Computed values

At the B2GP-PLYP-D3(BJ)//ωB97X-D3(BJ) level, the gas-phase dissociative ionization e⁻ + Nb(NtBu)H3 → NbH3⁺ + NtBu + 2 e⁻ (remark: not checked against measurements) shows a thermochemical threshold energy at 0 K of 14.40 eV.
At the r²SCAN-D4//ωB97X-D3(BJ) level, the loss of H⁻ from C2H3 on gas-phase electron attachment to leave neutral C2H2 (parent molecule: vinyl radical) (remark: not checked against measurements) shows a thermochemical threshold energy at 0 K of 1.13 eV.
According to B2GP-PLYP-D3(BJ)//ωB97X-D3(BJ), the dissociative attachment of a free electron to AlHBr2 (gas phase, products AlBr2⁻ and H) (remark: not checked against measurements) has a thermochemical threshold energy at 0 K of 0.99 eV.
According to PBE0-D3(BJ)//ωB97X-D3(BJ), dissociative attachment of an electron to an isolated Cd(OH) molecule yielding OH⁻ and atomic Cd (remark: not checked against measurements) has a thermochemical threshold energy at 0 K of -0.22 eV.
At the ωB97M-V//ωB97X-D3(BJ) level, Cl⁻ formation from gaseous OsOCl3 by electron-induced ion-pair dissociation, leaving OsOCl2⁺ (remark: not checked against measurements) shows a thermochemical threshold energy at 0 K of 8.15 eV.
According to r²SCAN-D4//ωB97X-D3(BJ), the gas-phase dissociative electron attachment e⁻ + 2-C5F8 → CF3CCCF2CF2 + F⁻ (parent molecule: octafluoro-2-pentyne) (remark: not checked against measurements) has a thermochemical threshold energy at 0 K of 1.88 eV.
At the PBE0-D3(BJ)//ωB97X-D3(BJ) level, I⁻ formation from gaseous PtI3 by electron-induced ion-pair dissociation, leaving PtI2⁺ (remark: not checked against measurements) shows a thermochemical threshold energy at 0 K of 7.70 eV.
At the r²SCAN-D4//ωB97X-D3(BJ) level, the dissociative attachment of a free electron to WF3 (gas phase, products WF2⁻ and F) (remark: not checked against measurements; a ground state's spin is unsure) shows a thermochemical threshold energy at 0 K of 4.67 eV.
At the r²SCAN-D4//ωB97X-D3(BJ) level, the NO2⁺ + OH + 2e⁻ channel in electron ionization of gas-phase HNO3 (parent molecule: nitric acid) shows a thermochemical threshold energy at 0 K of 11.67 eV.
At the PBE0-D3(BJ)//ωB97X-D3(BJ) level, the gas-phase dissociative ionization e⁻ + WCl5(NCO) → WCl4(NCO) + Cl⁺ + 2 e⁻ (remark: not checked against measurements) shows a thermochemical threshold energy at 0 K of 15.27 eV.
According to B2GP-PLYP-D3(BJ)//ωB97X-D3(BJ), the gas-phase dissociative electron attachment e⁻ + Zr(NMe2) → Zr⁻ + NMe2 (remark: not checked against measurements; a ground state's spin is unsure; an atom's spin-orbit lowering may be too small) has a thermochemical threshold energy at 0 K of 3.35 eV.
At the ωB97M-V//ωB97X-D3(BJ) level, the gas-phase ion-pair formation e⁻ + GeCl4(NHMe2) → GeCl4⁻ + HNMe2⁺ + e⁻ (remark: not checked against measurements) shows a thermochemical threshold energy at 0 K of 6.60 eV.